First-principles data

crystal  space group  theory  result
tetragonal Na7O2I3  I4/mmm, #139  r2SCAN  minimum sodium–oxygen bond distance d_min 2.26 Å; minimum sodium–iodine bond distance d_min 3.28 Å
rhombohedral CsScSe2  R-3m, #166  r2SCAN+rVV10  minimum scandium–selenium bond distance d_min 2.74 Å; minimum cesium–selenium bond distance d_min 3.52 Å
rhombohedral PmHICl  R3m, #160  r2SCAN+rVV10  minimum promethium–hydrogen bond distance d_min 2.30 Å; minimum promethium–chlorine bond distance d_min 2.87 Å; minimum hydrogen–iodine bond distance d_min 3.14 Å
monoclinic C16H8F4N2  C2/c, #15  r2SCAN+rVV10  minimum carbon–hydrogen bond distance d_min 1.08 Å; minimum carbon–fluorine bond distance d_min 1.34 Å; minimum carbon–nitrogen bond distance d_min 1.34 Å; nearest-neighbour spacing d(C–C) 1.38 Å
cubic ZrCu4Zn  F-43m, #216  r2SCAN  nearest-neighbour spacing d(Cu–Cu) 2.42 Å; minimum copper–zinc bond distance d_min 2.85 Å; minimum zirconium–copper bond distance d_min 2.85 Å
orthorhombic YNi5Zn7  Imm2, #44  r2SCAN  minimum nickel–zinc bond distance d_min 2.43 Å; nearest-neighbour spacing d(Ni–Ni) 2.45 Å; minimum yttrium–zinc bond distance d_min 2.81 Å
tetragonal SrRhPtGe2  P4/nmm, #129  r2SCAN  minimum rhodium–germanium bond distance d_min 2.49 Å; minimum platinum–germanium bond distance d_min 2.53 Å; minimum strontium–platinum bond distance d_min 3.29 Å
orthorhombic Sc5TiIn2  Amm2, #38  r2SCAN  nearest-neighbour spacing d(Sc–Sc) 3.11 Å; minimum scandium–indium bond distance d_min 3.12 Å; minimum scandium–titanium bond distance d_min 3.13 Å